Computed values

derived from diffusion Monte Carlo on cohesion (with LDA's fixed nodes) and from the RPA on formation and cohesion (on r2SCAN's orbitals) run on Al2CS (space group No. 164) finished: amount by which the random phase approximation underestimates the cohesive energy = 0.28 eV per atom
r²SCAN run on Sr2ZnAsN (space group No. 11) finished: formation enthalpy = -1.00 eV per atom
HSE06 run on NaFeAlH6 (space group No. 149) finished: computed smallest direct band-gap energy E_g,dir = 3.51 eV
r2SCAN+U+rVV10 run on Cu2CdO2 (space group No. 141) finished: G-modulus = 12 GPa, elastic modulus (E) = 35 GPa